Simulation summary

Formula; Case; Theory; Remark; Result
non-crystalline In–Ga–Zn oxide with [In]:[Ga]:[Zn] = 2:1:1; "19 O atoms (those within 4 Å of the defect) at an O vacancy with one H 2.6 Å away (charge -1; as H on metal; the missing O was bonded to 2 In and 2 Zn; the metals nearest to the vacant site are Zn at 1.6 Å, In at 1.9 Å, In at 2.1 Å, Zn at 2.5 Å and Zn at 3.5 Å)"; r2SCAN meta-GGA; "not checked against measurements; a learned potential made the glass; metals trap two of the electrons, and in HSE06 such forms are almost never as stable as charge +1; without the cell's charged background, about 0.2 eV higher per unit of positive charge"; mean initial-state O 1s binding-energy shift (relative to the same atoms without the defect) -0.02 eV
unmodified nickel (111); ordered monolayer of the amine C12H27N (R-NH2 → RNH2*, R = dodecyl), 5.5 molecules per nm², 2 per cell; optB88-vdW on rev-vdW-DF2 geometries; not checked against measurements; reaction energy per molecule (from the uncoated surface and the gas, negative if favourable) -2.11 eV
a-In-Ga-O (cation ratio In:Ga = 1:2); O atom (bonded to 3 Ga at 1.87 Å), defect-free, quenched sample 7; r2SCAN meta-GGA; "such values missed their lab check; a learned potential made the glass"; "quadrupole coupling C_Q of ¹⁷O 6.33 MHz; field-gradient asymmetry η 0.23"
tetragonal (P42/nmc) HfO2 with Ca on 3.12% of the cation sites, compensating vacancies on 1.56% of the O sites and uncompensated vacancies on 3.12% of the O sites; stress-free, one quasi-random Hf31CaO61 cell; r²SCAN+rVV10; "not checked against measurements; the tetragonal cell is distorted, and is tetragonal only on average"; "Hill bulk modulus 113 GPa; Hill shear modulus 40 GPa"
IrF6 + CH3CH2OH → Ir(CH3CH2O)F5 + HF (gas-phase protonolysis); -; ωB97X-D3(BJ); -; "Ir-F distance (reacting bond in the first reactant) 1.83 Å; Ir-F Mayer bond order (reacting bond in the first reactant) 0.96; Hirshfeld charge on the Ir in the first reactant 0.87 e; H-O distance (reacting bond in the second reactant) 0.96 Å; H-O Mayer bond order (reacting bond in the second reactant) 0.98"
H_i defect in amorphous In-Ga oxide, cation ratio In:Ga = 1:5; 180-atom sample no. 1; r²SCAN + transition-state theory; "a learned potential made the glass; the activation energy is too high, to judge by measurements"; log10 of the diffusivity's Arrhenius prefactor in cm²/s (charge +1, 100 to 400 °C) -1.6
surface step Cu(CF3C(O)CC(CF3)O)* → Cu* + CF3C(O)CC(CF3)O* on the Al/Cu-terminated η2-CuAl(001) surface (axes b < c < a); -; r²SCAN+rVV10//rev-vdW-DF2; this method puts whole depositions too far uphill; reaction energy (each species adsorbed separately) -0.07 eV
(001) surface of hydroxylated monoclinic ZrO2, 7.5 bridging OH groups per nm², following adsorption of 7.5 HCl per nm²; 1.07 nm² cell; r²SCAN+rVV10; a rebuilt layer, which a real surface needn't reach; "mean Bader charge (added H bonded to 1 O) 0.64 e; mean H-O bond length (added H bonded to 1 O) 0.996 Å"